Simulation summary

At the DFT (r2SCAN) level, a Ga atom (bonded to 4 O; 3.26 Å from the defect) at interstitial H (charge -1; as a hydroxyl; nearest metals In at 2.5 Å, Zn at 2.5 Å, In at 2.8 Å, Ga at 2.9 Å and In at 3.0 Å) in low-density a-InGaZnO4 model with ρ = 4.75 g·cm⁻³ (remark: not checked against measurements; a learned potential made the glass; metals trap two of the electrons, and in HSE06 such forms are almost never as stable as charge +1; without the cell's charged background, about 0.2 eV higher per unit of positive charge; with the core hole its sign may differ) shows an initial-state Ga 1s core-level shift (CLS) from the mean Ga binding energy in the defect-free film of -0.09 eV and a Ga 1s binding energy shift without final-state effects, relative to the same atom in the absence of the defect of -0.15 eV. At the r²SCAN+rVV10 level, a zero-bias MIM junction of FE Hf0.5Zr0.5O2(001) (Pca2_1) with W(110) on both sides (8 cation planes thick, ordered alloy, bcc W strained to fit the film, abrupt single-domain model, polarization counted from cubic fluorite, planes counted from the interface that the polarization points away from) (remark: not checked against measurements) shows an out-of-plane polar offset Δz(cation–anion) at cation plane 2 of 0.29 Å, an out-of-plane polar offset Δz(cation–anion) at cation plane 3 of 0.31 Å, an out-of-plane polar offset Δz(cation–anion) at cation plane 4 of 0.31 Å, an out-of-plane polar offset Δz(cation–anion) at cation plane 5 of 0.31 Å, an out-of-plane polar offset Δz(cation–anion) at cation plane 6 of 0.32 Å and an out-of-plane polar offset Δz(cation–anion) at cation plane 7 of 0.32 Å. According to HSE06 ΔSCF on r²SCAN+rVV10 geometries, a surface O atom (bonded to H and Si, and to Al of the adsorbate; donating an H bond to O; level with the adsorbate-free surface's top heavy atom) beside intact adsorbed AlMe2(OiPr) on α-quartz SiO2(0001) with 9.7 geminal silanols per nm² (coverage 0.70 per nm²) (remark: its lab check passed, but had no case like this) has an O 1s core-level binding energy (CLBE, from the surface's pre-adsorption vacuum level, aligned to one measured peak) of 538.98 eV and an oxygen 1s core-electron binding energy shift (ΔCEBE) from the same level in the substrate of 1.00 eV. According to harmonic transition-state theory on rev-vdW-DF2, the reaction of adsorbed Zn(C2H5)2 with adsorbed MoOF4 to form adsorbed Zn(C2H5)2F and MoOF3 on Mo(110) (remark: this method missed its lab check on barriers; a bond is so stretched that an adsorbate may be little more than its pieces; the barrier may be too low, as DFT didn't follow the whole path) has a log10 k_b (s⁻¹ per site, unit coverages) at 300 °C of 6.6. According to r²SCAN+rVV10, a 5-atom Cu cluster on β-Si3N4(0001) with 6.0 Si-H and 6.0 NH per nm² (unreacted with the surface) (remark: this method missed its lab check; rests on an intact structure that is metastable against reacting with the surface; the flat form may be barely stable, or a saddle; the flat form isn't level) has an energy of the heaped or upright form less the flat-lying form of -0.65 eV. At the optB88-vdW//r²SCAN+rVV10 level, the reaction MoCl5 → MoCl4* + Cl* at a full inhibitor layer of benzotriazole (bound by benzotriazole + OH* → C6H4N3* + H2O; 3.6 per nm²), less one molecule per cell, on amorphous Al2O3 surface bearing 7.2 OH groups per nm² (surface cell area 1.11 nm²) (remark: not checked against measurements; an unconfirmed saddle; one patch of a glass that a learned potential made; the slab has a lower form) shows a transition-state energy relative to the separated reactants of -0.65 eV, a reaction barrier from the adsorbed state of 0.99 eV and an E_TS(inhibited) − E_TS(uninhibited), each at its best site of 0.93 eV. At the DFT (r2SCAN) level, an O atom (neighbours Ga at 1.85 Å (which has 4 O), Ga at 1.87 Å (3 O), In at 2.14 Å (6 O); 2.6 Å from the defect) at an O vacancy (charge +1; the missing O was bonded to 3 Ga; nearest metals Ga at 1.5 Å, Ga at 2.4 Å, Ga at 2.7 Å, Ga at 2.8 Å and Ga at 3.1 Å) in amorphous In-Ga mixed oxide with a molar In-to-Ga ratio of 1:5 (remark: a learned potential made the glass; it may ionize in a larger cell; this form is never the stable one in HSE06) shows a s contribution to the local spin moment in the PAW sphere of 0.013 electrons and a p-projected spin density integrated over the atomic PAW sphere of 0.045 electrons. According to r²SCAN+rVV10//rev-vdW-DF2, incoming H atom adsorbed on Ru(0001) with 9.8 O per nm² already on the surface (supercell area of 1.02 nm²) (remark: the same calculation in rev-vdW-DF2 missed its lab check on clean surfaces) has an E_f [reference species: H2(g)] of -0.30 eV and a change in E_ads with respect to the pristine surface (positive = less strongly bound) of 0.42 eV. At the r²SCAN + one-dimensional multiphonon theory with HSE06 coupling level, an O–C defect pair (O_i–C_i) in Si (net magnetization 1 μB (q = +1), 0 μB (q = 0)) (remark: other routes probably dominate; such values missed their lab check badly, and real capture can be far faster) shows an electron-capture cross section of the +1 charge state at 300 K, direct multiphonon process of 2e-20 cm² and a σ_p (direct multiphonon, 300 K, q = 0) of 3.1e-15 cm². According to PBE0-D3(BJ)//ωB97X-D3(BJ), the dissociation of gaseous GaCl(PH3) into GaCl and PH3 (remark: not checked against measurements) has a bond dissociation energy (BDE) at 0 K of 0.19 eV. According to scalar-relativistic r²SCAN, an isolated neutral Cd–Tl atom pair (lowest-energy electronic state found) has an E_HOMO at R = 2.6 Å of -3.37 eV and an E_HOMO at R = 2.8 Å of -3.25 eV. At the RPBE at r²SCAN's lattice level, a H–C defect pair (H_i–C_O) in bixbyite In2O3 (#206) (C1-symmetric defect with net charge +1) shows a H–C bond length at the defect of 1.111 Å. According to HISS, interstitial Mo (Mo_i) in m-HfO2 (net magnetization 2 μB (q = +4), 1 μB (q = +3)) (remark: the spin is unsure; an unsure charge correction; the host also self-traps holes; such values missed their lab check) has an emission linewidth at 0 K for hole capture by the +3 charge state of 0.51 eV. According to DD-r²SCAN, a vanadium dopant on a B site in zinc-blende BN (ground-state configuration in each charge state) (remark: not checked against measurements) has a lowest principal value of the elastic dipole tensor for q = +1, E_F = E_VBM (positive = expansive) of 24.6 eV, an elastic dipole tensor, middle principal component, q = +1, E_F at VBM, positive if the defect expands the lattice of 24.6 eV and a maximum eigenvalue of the elastic dipole tensor P_ij for q = +1 and E_F = E_VBM (positive = expansive) of 29.0 eV. According to harmonic transition-state theory on RPBE//rev-vdW-DF2, the reaction CH3F* → CH3* + F* on Ir(111) (remark: only an estimate, as no saddle converged; the reactant is unbound in this method, so this means little) has a log₁₀ of the forward rate constant k_f (s⁻¹) at 200 °C of -1.5, a log₁₀ of the forward rate constant k_f (s⁻¹) at 300 °C of 0.8 and a log₁₀ of the forward rate constant k_f (s⁻¹) at 400 °C of 2.3. According to transition-state theory with Eckart tunneling on PW6B95-D3(BJ)//ωB97X-D3(BJ), the silyl-transfer reaction Al(C2H5)3 + SiH4 → Al(C2H5)2(SiH3) + C2H6 in the gas phase (remark: not checked against measurements) has a base-10 logarithm of the limiting high-pressure rate constant k_∞ in cm³ molecule⁻¹ s⁻¹ at 100 °C of -27.9, a base-10 logarithm of the limiting high-pressure rate constant k_∞ in cm³ molecule⁻¹ s⁻¹ at 200 °C of -24.8, a base-10 logarithm of the limiting high-pressure rate constant k_∞ in cm³ molecule⁻¹ s⁻¹ at 300 °C of -22.7 and a base-10 logarithm of the limiting high-pressure rate constant k_∞ in cm³ molecule⁻¹ s⁻¹ at 400 °C of -21.2. At the r²SCAN+rVV10 level, HfO2 in the tetragonal P42/nmc phase with 12.5% lutetium and 12.5% niobium substitution on the cation sublattice (σ = 0, single SQS configuration, Hf24Lu4Nb4O64) shows a volume/cation of 33.27 Å³. According to r²SCAN+rVV10, one Au atom on free-standing monolayer 1H-MoS2 with one Mo vacancy (where it lands) has an Au Bader charge of 0.20 e, a local magnetic moment on the Au atom from Hirshfeld partitioning of 0.08 Bohr magnetons, a N↑ − N↓ of 1 Bohr magnetons, a r_min(Au–S) of 2.36 Å and a r_min(Au–Mo) of 3.02 Å. At the HSE06 on r²SCAN geometries level, a Ga atom (bonded to 5 O at 1.81 to 2.06 Å) in a-InGaZnO (In:Ga:Zn = 3:1:2) (sample 7, generated by quenching, no defect introduced) (remark: such values missed their lab check; a learned potential made the glass) shows a ⁷¹Ga quadrupolar coupling constant C_Q of -13.7 MHz. According to r²SCAN-D4//PBE0-D3(BJ), the gas-phase reaction GaMe3(py) → GaMe3 + pyridine (py: pyridine) (remark: this method missed its lab check) has a BDE_298 of 79.7 kJ/mol. At the vdW-DF2 level, the SiCl4 adsorption complex on clean Pd(111) (coverage 0.95 per nm², reacted: split into SiCl3 (on Pd) and Cl (on Pd), 1 Si-Cl bond opened) (remark: the same calculation in r2SCAN+rVV10 missed its lab check; other products may be lower) shows a ΔE_ads, reactive, from the gas phase (exothermic < 0) of -1.00 eV. According to scalar-relativistic CCSD(T), an isolated neutral Nb–Ag atom pair (lowest-energy state found, with respect to the isolated atoms) (remark: not checked against measurements) has an interaction energy at a separation of 0.45 Å of 3811.1 eV, an interaction energy at a separation of 0.5 Å of 2787.5 eV, an interaction energy at a separation of 0.6 Å of 1597.4 eV, an interaction energy at a separation of 0.7 Å of 947.9 eV, an interaction energy at a separation of 0.8 Å of 557.0 eV and an interaction energy at a separation of 0.9 Å of 331.6 eV. According to harmonic transition-state theory on r²SCAN+rVV10//rev-vdW-DF2, the elementary step CH2NH2* + * → CH2* + NH2* on tetragonal MoSi2(112) with Si termination (remark: the same calculation in rev-vdW-DF2 missed its lab check on barriers) has a log₁₀ of the forward rate constant k_f (s⁻¹) at 200 °C of 2.6, a log₁₀ of the forward rate constant k_f (s⁻¹) at 300 °C of 4.4, a log₁₀ of the forward rate constant k_f (s⁻¹) at 400 °C of 5.7 and a log10 k_b (s⁻¹ per site, unit coverages) at 300 °C of -5.3. According to hybrid DFT (HSE06), an O atom (bonded to 3 Hf at 1.92 to 2.13 Å; 3.9 Å from the defect's centre; 3.2 Å into the amorphous HfO2 from the interface) at an O vacancy (charge +2; 5.5 Å into the amorphous HfO2 from the interface) in a stack of a-HfO2-coated a-SiO2 (remark: one small model of the interface) has a q_IAO(O) in the ground state of -0.65 e. At the DFT (r2SCAN) level, a Ga atom (bonded to 4 O at 1.84 to 1.90 Å) in amorphous Ga-Zn mixed oxide with a molar Ga-to-Zn ratio of 1:1 (sample 1, generated by quenching, no defect introduced) (remark: such values missed their lab check; a learned potential made the glass) shows a ⁷¹Ga quadrupolar coupling constant C_Q of 7.3 MHz and a η_Q of 0.68. At the harmonic transition-state theory on optB88-vdW//rev-vdW-DF2 level, the reaction Ti(NH2)F* → TiF* + NH2* on N/Ti-terminated TiN(100) (remark: the same calculation in rev-vdW-DF2 missed its lab check on barriers; the saddle is mainly another motion than the bond's breaking) shows a log₁₀ of the forward rate constant k_f (s⁻¹) at 200 °C of -6.3, a log₁₀ of the forward rate constant k_f (s⁻¹) at 300 °C of -2.8, a log₁₀ of the forward rate constant k_f (s⁻¹) at 400 °C of -0.4 and a log10 k_b (s⁻¹ per site, unit coverages) at 300 °C of 12.7. At the CCSD(T)//ωB97X-D3(BJ) level, the gas-phase dissociative ionization e⁻ + SiMe(NH2)3 → SiMe(NH2)2 + NH2⁺ + 2 e⁻ (remark: not checked against measurements) shows a 0 K thermochemical threshold energy of 15.92 eV. According to RPBE, the Σ51 (117)[1-10] symmetric tilt grain boundary in CsCl-type NiAl (remark: not checked against measurements) has an E_GB of 0.937 J m⁻². According to scalar-relativistic r²SCAN, an isolated pair of neutral Ru and Au atoms (lowest electronic state found, the interaction energy over the bare nuclei's repulsion) (remark: not checked against measurements) has a screening function at an interatomic distance of 0.4 Å of 0.0628, a screening function at an interatomic distance of 0.45 Å of 0.0491, a screening function at an interatomic distance of 0.5 Å of 0.0389, a screening function at an interatomic distance of 0.6 Å of 0.0255, a screening function at an interatomic distance of 0.7 Å of 0.0172 and a screening function at an interatomic distance of 0.8 Å of 0.0115. At the DFT (PBEsol) level, Ge-doped tetragonal Hf0.25Zr0.75O2 (P42/nmc) with 3.12% of the cation sites substituted (σ = 0, single SQS configuration, Zr24Hf7GeO64) (remark: not checked against measurements) shows a mean high-frequency relative permittivity of 5.47. According to r²SCAN ΔSCF on r²SCAN+rVV10 geometries, a surface O atom (bonded to 3 Ti, and to Hf of the adsorbate; 1.1 Å below the adsorbate-free surface's top heavy atom) beside the adsorbed product of the step HfCl4 → HfCl3* + Cl* on bare rutile TiO2(110) (coverage 0.87 per nm²) (remark: its lab check passed, but had no case like this; the product may have lower forms) has an O 1s core-level binding energy (CLBE, from the surface's pre-adsorption vacuum level, aligned to one measured peak) of 536.23 eV, an oxygen 1s core-electron binding energy shift (ΔCEBE) from the same level in the substrate of 0.18 eV, an O 1s core-level shift excluding final-state screening, relative to the same line of the substrate of 0.03 eV and an O 1s core-level shift from the substrate line (final-state part only) of 0.15 eV. According to r²SCAN with HSE06 band edges, a Co dopant on an Al site (CoAl) in ordered Ga0.125Al0.875N (#8) (chemically ordered alloy, host site 2a with 4-fold N coordination, d_avg = 1.90 Å, in the growth limit that most favors the defect, μ_Co = -0.12 eV and μ_Al = -2.23 eV vs. the elements) (remark: not checked against measurements) has a formation energy E_f of the defect with charge +2 for a Fermi level at the top of the valence band of 1.09 eV, a formation energy E_f of the defect with charge +1 for a Fermi level at the top of the valence band of 1.50 eV, a formation energy E_f of the defect with charge 0 for a Fermi level at the top of the valence band of 2.58 eV, a formation energy E_f of the defect with charge -1 for a Fermi level at the top of the valence band of 4.97 eV, a formation energy E_f of the defect with charge -2 for a Fermi level at the top of the valence band of 10.27 eV and a formation energy for E_F in the middle of the band gap of 2.36 eV.